Calculated properties

Crystal; System; Method; Remark; Result
a-TiO2 slab with 4.1 surface OH per nm²; reaction O-H* + Hf(MeCp)2Me(OMe) → O-Hf(MeCp)2Me* + MeOH (Hf(MeCp)2Me(OMe) = methoxo(methyl)bis(methylcyclopentadienyl)hafnium), 1.46 nm² cell, gas at 10 Pa; transition-state theory on ωB97M-V//r2SCAN+rVV10; "r2SCAN+rVV10 missed its lab check on sticking probabilities; one patch of a glass that a learned potential made; with estimated vibrations"; "lg(r_net / s⁻¹) per site, competing pathways excluded, T = 150 °C 4.1; lg(r_net / s⁻¹) per site, competing pathways excluded, T = 250 °C 4.1; lg(r_net / s⁻¹) per site, competing pathways excluded, T = 350 °C 4.0; lg(r_net / s⁻¹) per site, competing pathways excluded, T = 450 °C 3.7"
clean (0001) surface of ruthenium; "reaction Hf(NMe2)4 → C8H23HfN4* + H* (by C-H scission; Hf(NMe2)4 = tetrakis(dimethylamido)hafnium) at a full inhibitor layer of benzenethiol (bound by PhSH → C6H5* + S* + ½ H2; 1.9 per nm²), 1.57 nm² cell, gas at 10 Pa"; transition-state theory on r2SCAN+rVV10; "not checked against measurements; assumes that the H is carried off; the inhibitors move aside, over an unknown barrier; with estimated vibrations"; "lg(r_net / s⁻¹) per site, competing pathways excluded, T = 150 °C -9.4; lg(r_net / s⁻¹) per site, competing pathways excluded, T = 250 °C -8.9; lg(r_net / s⁻¹) per site, competing pathways excluded, T = 350 °C -8.5"
a-Al2O3 slab with 7.2 surface OH per nm²; "reaction [C2H3O2]* + MoF6 → F* + [C2H3O2]MoF5* at a full inhibitor layer of acetic acid (bound by AcOH + OH* → C2H3O2* + H2O; 5.4 per nm²), less one molecule per cell,, 1.11 nm² cell, gas at 10 Pa"; transition-state theory on HSE06-D3(BJ)//r2SCAN+rVV10; "not checked against measurements; from a constrained structure, not a true saddle; one patch of a glass that a learned potential made; the product can fall back, so it assumes a further step that takes 1 s; the reference layer relaxed to a lower form; the slab has a lower form; with estimated vibrations"; "lg(r_net / s⁻¹) per site, competing pathways excluded, T = 250 °C -14.3; lg(r_net / s⁻¹) per site, competing pathways excluded, T = 400 °C -13.9; lg(r_net / s⁻¹) per site, competing pathways excluded, T = 550 °C -13.7"
clean (110) surface of tungsten; "reaction [CH2O]* + Mo(NtBu)2(NMe2)2 → NMe2* + [CH2O]Mo(NtBu)2(NMe2)* (Mo(NtBu)2(NMe2)2 = bis(tert-butylimido)bis(dimethylamido)molybdenum) at a full inhibitor layer of trimethoxy(propyl)silane (bound by Si(nPr)(OMe)3 → SiC5H13O2* + CH2O* + ½ H2; 2.0 per nm²), 1.48 nm² cell, gas at 10 Pa"; transition-state theory on rev-vdW-DF2//r2SCAN+rVV10; "not checked against measurements; an unconfirmed saddle; the product can fall back, so it assumes a further step that takes 1 s; with estimated vibrations"; "lg(r_net / s⁻¹) per site, competing pathways excluded, T = 150 °C -34.9; lg(r_net / s⁻¹) per site, competing pathways excluded, T = 250 °C -32.0; lg(r_net / s⁻¹) per site, competing pathways excluded, T = 350 °C -30.0"
methyl-terminated amorphous SiO2 with residual OH (2.8 Si-CH3 and 1.4 OH per nm²), a model of SiOCH; reaction O-H* + SiH3Me → O-SiH2Me* + H2 (SiH3Me = methylsilane), 1.45 nm² cell, gas at 10 Pa; transition-state theory on r2SCAN+rVV10; "this method missed its lab check on sticking probabilities; one patch of a glass that a learned potential made; the slab may have a lower form"; "lg(r_net / s⁻¹) per site, competing pathways excluded, T = 150 °C -13.3; lg(r_net / s⁻¹) per site, competing pathways excluded, T = 250 °C -10.7; lg(r_net / s⁻¹) per site, competing pathways excluded, T = 350 °C -8.8; lg(r_net / s⁻¹) per site, competing pathways excluded, T = 450 °C -7.5"
bare TiN(100); "reaction RuO4 → RuO3* + O* at a full inhibitor layer of trichloro(propyl)silane (bound by Si(nPr)Cl3 → SiC3H7Cl2* + Cl*; 1.7 per nm²), 1.78 nm² cell, gas at 10 Pa"; transition-state theory on rev-vdW-DF2//r2SCAN+rVV10; "not checked against measurements; its electronic state is in doubt; the product can fall back, so it assumes a further step that takes 1 s; with estimated vibrations"; "lg(r_net / s⁻¹) per site, competing pathways excluded, T = 150 °C -14.9; lg(r_net / s⁻¹) per site, competing pathways excluded, T = 250 °C -11.9; lg(r_net / s⁻¹) per site, competing pathways excluded, T = 350 °C -9.8"
β-Si3N4(0001) with 6.0 OH and 6.0 NH per nm²; reaction O-H* + MoF6 → O-MoF5* + HF, 1.50 nm² cell, gas at 10 Pa; transition-state theory on rev-vdW-DF2//r2SCAN+rVV10; "this method missed its lab check on sticking probabilities; includes a surface proton's move; the slab has a lower form"; "lg(r_net / s⁻¹) per site, competing pathways excluded, T = 150 °C -6.9; lg(r_net / s⁻¹) per site, competing pathways excluded, T = 250 °C -5.6; lg(r_net / s⁻¹) per site, competing pathways excluded, T = 350 °C -4.6; lg(r_net / s⁻¹) per site, competing pathways excluded, T = 450 °C -3.9"
a-HfO2 slab with 6.7 surface OH per nm²; reaction butanal → C4H7O* + H* (as an enolate), 1.19 nm² cell, gas at 10 Pa; transition-state theory on rev-vdW-DF2//r2SCAN+rVV10; "this method missed its lab check on sticking probabilities; a by-product's leaving isn't counted; one patch of a glass that a learned potential made; the product can fall back, so it assumes a further step that takes 1 s"; "lg(r_net / s⁻¹) per site, competing pathways excluded, T = 150 °C -5.0; lg(r_net / s⁻¹) per site, competing pathways excluded, T = 250 °C -6.7; lg(r_net / s⁻¹) per site, competing pathways excluded, T = 350 °C -7.8; lg(r_net / s⁻¹) per site, competing pathways excluded, T = 450 °C -8.6"
bare Cu(111); "reaction [C4H9S]* + MoO2Cl2 → Cl* + [C4H9S]MoO2Cl at a full inhibitor layer of butanethiol (bound by BuSH → C4H9S* + ½ H2; 6.1 per nm²), 1.48 nm² cell, gas at 10 Pa"; transition-state theory on optB88-vdW//r2SCAN+rVV10; "not checked against measurements; a lower path may exist; from a constrained structure, not a true saddle; with estimated vibrations"; "lg(r_net / s⁻¹) per site, competing pathways excluded, T = 250 °C -17.4; lg(r_net / s⁻¹) per site, competing pathways excluded, T = 400 °C -13.6; lg(r_net / s⁻¹) per site, competing pathways excluded, T = 550 °C -11.2"
clean (110) surface of molybdenum; "reaction C3H10NSi* + H2 → C3H11NSi + H* at a full inhibitor layer of hexamethyldisilazane (bound by SiMe3(NHSiMe3) → SiC3H10N* + SiC3H9*; 1.3 per nm²), 1.54 nm² cell, gas at 10 Pa"; transition-state theory on optB88-vdW//r2SCAN+rVV10; "r2SCAN+rVV10 missed its lab check on layers' densities and losses; a barrierless path may exist; a higher saddle may lie on the way"; "lg(r_net / s⁻¹) per site, competing pathways excluded, T = 150 °C -11.3; lg(r_net / s⁻¹) per site, competing pathways excluded, T = 250 °C -5.6; lg(r_net / s⁻¹) per site, competing pathways excluded, T = 350 °C -2.0; lg(r_net / s⁻¹) per site, competing pathways excluded, T = 450 °C -0.3"
a-InGaZnO4 slab with 6.9 surface OH per nm²; "reaction O-H* + HfCl4 → O-HfCl3* + HCl at a full inhibitor layer of butanethiol (bound by BuSH + OH* → C4H9S* + H2O; 5.2 per nm²), 1.16 nm² cell, gas at 10 Pa"; transition-state theory on HSE06-D3(BJ)//r2SCAN+rVV10; "not checked against measurements; a higher saddle may lie on the way; from a constrained structure, not a true saddle; one patch of a glass that a learned potential made; the slab has a lower form; the true top may be higher; with estimated vibrations"; "lg(r_net / s⁻¹) per site, competing pathways excluded, T = 150 °C -7.5; lg(r_net / s⁻¹) per site, competing pathways excluded, T = 250 °C -6.4; lg(r_net / s⁻¹) per site, competing pathways excluded, T = 350 °C -5.7"